Computed values

As measured, GeO2 (rutile, P42/mnm) has a band gap of 4.6 eV. monoclinic GeO2 was studied in HISS, where its theoretical minimum direct band gap equals 5.372 eV.